compound	symmetry	case	theory	remark	Bi 4f BE shift referenced to the bismuth-on-yttrium defect with charge 0 [eV]	final-state contribution to the Bi 4f core-level shift relative to Bi on the Y site in charge state 0 [eV]
cubic Y2O3	Ia-3	Bi on Y's site, charge +2, on the Y site with 6 O at 2.28 Å, atom: Bi with 6 O at 2.14 Å, part of the defect	r2SCAN ΔSCF	such values missed their lab check, which had only other elements; the frozen core may make Bi's shifts too large; less sure, as charge may have moved towards the hole	1.17	-0.12